| Crystal | Symmetry | Method | Result |
|---|---|---|---|
| Sc5MgZn4 | P4/mmm, no. 123 | r2SCAN | mean Bader charge on scandium atoms 1.36 e; mean Bader charge on magnesium atoms -0.34 e; mean Bader charge on zinc atoms -1.61 e |
| C2H9FeNO7P2 | P-1, no. 2 | r2SCAN+U+rVV10 | mean Bader charge on nitrogen atoms -1.23 e; mean Bader charge on hydrogen atoms 0.39 e; mean Bader charge on iron atoms 1.55 e; mean Bader charge on carbon atoms -0.37 e; mean Bader charge on phosphorus atoms 3.64 e; mean Bader charge on oxygen atoms -1.48 e |
| ZnGa3Al4 | Pmna, no. 53 | r2SCAN | mean Bader charge on zinc atoms -0.20 e; mean Bader charge on gallium atoms -0.47 e; mean Bader charge on aluminum atoms 0.40 e |
| Ti4GeC2As | P-6m2, no. 187 | r2SCAN | mean Bader charge on titanium atoms 1.57 e; mean Bader charge on germanium atoms -1.03 e; mean Bader charge on carbon atoms -2.03 e; mean Bader charge on arsenic atoms -1.17 e |
| La2RhSi2 | C2/m, no. 12 | r2SCAN | mean Bader charge on lanthanum atoms 1.44 e; mean Bader charge on rhodium atoms -1.23 e; mean Bader charge on silicon atoms -0.83 e |
| BaLaO2Cl | P4mm, no. 99 | r2SCAN+rVV10 | mean Bader charge on barium atoms 1.54 e; mean Bader charge on lanthanum atoms 2.05 e; mean Bader charge on oxygen atoms -1.38 e; mean Bader charge on chlorine atoms -0.83 e |
| K3Ac(PO4)2 | P2_1/m, no. 11 | r2SCAN | mean Bader charge on potassium atoms 0.87 e; mean Bader charge on actinium atoms 2.40 e; mean Bader charge on phosphorus atoms 3.85 e; mean Bader charge on oxygen atoms -1.59 e |
| Na3Bi2ScSe6 | C2/m, no. 12 | r2SCAN+rVV10 | mean Bader charge on sodium atoms 0.86 e; mean Bader charge on bismuth atoms 1.20 e; mean Bader charge on scandium atoms 1.83 e; mean Bader charge on selenium atoms -1.13 e |
| Sr2MgAu2 | Immm, no. 71 | r2SCAN | mean Bader charge on strontium atoms 1.32 e; mean Bader charge on magnesium atoms 1.06 e; mean Bader charge on gold atoms -1.85 e |
| Y3VPt12 | P4/mmm, no. 123 | r2SCAN | mean Bader charge on yttrium atoms 1.80 e; mean Bader charge on vanadium atoms 1.44 e; mean Bader charge on platinum atoms -0.57 e |
| Sr8In2Ga | C2/m | r2SCAN | mean Bader charge on strontium atoms 1.10 e; mean Bader charge on indium atoms -2.91 e; mean Bader charge on gallium atoms -2.98 e |
| CaPd3P2 | C2/m, no. 12 | r2SCAN | mean Bader charge on calcium atoms 1.44 e; mean Bader charge on palladium atoms -0.20 e; mean Bader charge on phosphorus atoms -0.42 e |
| KTl3(CO3)4 | R32, no. 155 | r2SCAN | mean Bader charge on potassium atoms 0.89 e; mean Bader charge on thallium atoms 1.41 e; mean Bader charge on carbon atoms 2.34 e; mean Bader charge on oxygen atoms -1.21 e |
| C10H14N2O6 | C2, no. 5 | r2SCAN+rVV10 | mean Bader charge on carbon atoms 0.70 e; mean Bader charge on hydrogen atoms 0.20 e; mean Bader charge on oxygen atoms -1.20 e; mean Bader charge on nitrogen atoms -1.29 e |
| CrCmTeO6 | P-31c | r2SCAN+U | mean Bader charge on chromium atoms 1.89 e; ⟨q_Bader⟩(Cm) 2.28 e; mean Bader charge on tellurium atoms 3.42 e; mean Bader charge on oxygen atoms -1.26 e |
| Na2Eu(CO3)F3 | Pbca | r2SCAN | mean Bader charge on sodium atoms 0.90 e; mean Bader charge on europium atoms 2.24 e; mean Bader charge on carbon atoms 2.37 e; mean Bader charge on oxygen atoms -1.32 e; mean Bader charge on fluorine atoms -0.82 e |
| Ca3Al2Sn2 | Immm, no. 71 | r2SCAN | mean Bader charge on calcium atoms 1.38 e; mean Bader charge on tin atoms -2.20 e |
| CaMg2Ag | Cmcm, no. 63 | r2SCAN | mean Bader charge on calcium atoms 1.32 e; mean Bader charge on magnesium atoms 0.82 e; mean Bader charge on silver atoms -2.96 e |
| EuCdPb | P6_3mc, no. 186 | r2SCAN | mean Bader charge on europium atoms 1.23 e; mean Bader charge on cadmium atoms -0.28 e; mean Bader charge on lead atoms -0.96 e |
| Fr3UCl6 | P2_1/c, no. 14 | r2SCAN+U | mean Bader charge on francium atoms 0.89 e; mean Bader charge on uranium atoms 2.13 e; mean Bader charge on chlorine atoms -0.80 e |
| Y8CuIn3 | P63mc | r2SCAN | mean Bader charge on yttrium atoms 1.26 e; mean Bader charge on copper atoms -2.71 e; mean Bader charge on indium atoms -2.46 e |
| ScZrAu2Zn2 | P-3m1, no. 164 | r2SCAN | mean Bader charge on scandium atoms 1.57 e; mean Bader charge on zirconium atoms 1.49 e; mean Bader charge on gold atoms -1.51 e; mean Bader charge on zinc atoms -0.02 e |
| Ba5Mg4Zn | P4/mmm, no. 123 | r2SCAN | mean Bader charge on barium atoms 0.93 e; mean Bader charge on magnesium atoms -0.86 e; mean Bader charge on zinc atoms -1.17 e |
| Sc3AgO | Cmcm | r2SCAN | mean Bader charge on scandium atoms 1.33 e; mean Bader charge on silver atoms -2.21 e; mean Bader charge on oxygen atoms -1.58 e |
| SrAg2TeSe4 | Imma, no. 74 | r2SCAN+rVV10 | mean Bader charge on silver atoms 0.40 e; mean Bader charge on strontium atoms 1.47 e; mean Bader charge on tellurium atoms 0.72 e; mean Bader charge on selenium atoms -0.74 e |
| Sr3CrN4 | Pmn21 | r2SCAN | mean Bader charge on strontium atoms 1.47 e; mean Bader charge on chromium atoms 1.81 e; mean Bader charge on nitrogen atoms -1.55 e |
| CdGa2TeSe3 | P1, no. 1 | r2SCAN+rVV10 | mean Bader charge on cadmium atoms 0.74 e; mean Bader charge on gallium atoms 0.98 e; mean Bader charge on tellurium atoms -0.46 e; mean Bader charge on selenium atoms -0.74 e |
| Li3Mg5PbSb3 | R3m, no. 160 | r2SCAN+rVV10 | mean Bader charge on lithium atoms 0.87 e; mean Bader charge on magnesium atoms 1.54 e; mean Bader charge on lead atoms -2.98 e; mean Bader charge on antimony atoms -2.44 e |
| Sr2Pt4Bi3Sb | P-4m2, no. 115 | r2SCAN+rVV10 | mean Bader charge on strontium atoms 1.46 e; mean Bader charge on platinum atoms -1.04 e; mean Bader charge on bismuth atoms 0.34 e; mean Bader charge on antimony atoms 0.22 e |
| CaRhF6 | P312, no. 149 | r2SCAN | mean Bader charge on calcium atoms 1.72 e; mean Bader charge on rhodium atoms 2.06 e; mean Bader charge on fluorine atoms -0.63 e |
| NaZnAlF6 | P-31c, no. 163 | r2SCAN | mean Bader charge on sodium atoms 0.92 e; mean Bader charge on zinc atoms 1.52 e; mean Bader charge on aluminum atoms 2.63 e; mean Bader charge on fluorine atoms -0.85 e |
| Hf3Zn5 | Cmcm, no. 63 | r2SCAN | mean Bader charge on hafnium atoms 1.43 e; mean Bader charge on zinc atoms -0.86 e |